Simulation summary

| Crystal | Space group | Theory | Theoretical band gap [eV] |
|---|---|---|---|
| Pt$_2$Sc$_2$O$_7$ | Fd$\bar{3}$m, cubic | TASK | 2.36 |
| SrMg$_2$AlN$_3$ | Pnnm, orthorhombic | DFT (r2SCAN) | 2.28 |